Task: estimate the r2SCAN+rVV10 result for trigonal ReTiMoS6 [P3m1].
Answer: ΔE_f -0.98 eV/atom

Q: What does r2SCAN+SOC give for orthorhombic TaAlRu3 [Cmcm] (remark: doubtful: it includes the strain energy of another functional's geometry)?
A: The ΔE_f is -0.47 eV/atom.